Crystal & Symmetry & Functional & High-frequency relative permittivity & Lowest optical phonon frequency at Γ [1/cm] & Highest Γ-point phonon frequency including LO–TO splitting [1/cm] & measured \\
\hline
LiNbO$_3$ & Pna2$_1$ & HSE06 & 4.49 & 74 & 925 & LiNbO3 (R3c): electronic permittivity = 4.5 (single crystal, at 1060 nm, square of refractive index at 1.06 um) \\